- In-Ga-Zn oxide (amorphous, 1:4:1 metal atomic ratio), O atom (bonded to 2 In and 1 Ga; to 2 In and 2 Ga without the defect; 2.42 Å from the defect) at an O vacancy (charge 0; the missing O was bonded to 1 In and 2 Ga; nearest metals Ga at 1.3 Å, Ga at 1.6 Å, In at 2.2 Å, In at 3.4 Å and Ga at 3.4 Å): HSE06 on r2SCAN geometries (remark: such values missed their lab check; a learned potential made the glass) quadrupole coupling C_Q of ¹⁷O 4.17 MHz
- In-Ga-Zn oxide (amorphous, 2:1:1 metal atomic ratio), O atom (bonded to 1 In, 2 Ga and 1 Zn; 3.73 Å from the defect) at interstitial H (charge +1; as a hydroxyl; nearest metals Zn at 2.2 Å, Ga at 2.4 Å, Zn at 2.4 Å, In at 2.6 Å and In at 2.8 Å): r2SCAN (remark: such values missed their lab check; a learned potential made the glass) quadrupole coupling C_Q of ¹⁷O 3.77 MHz, field-gradient asymmetry η 0.80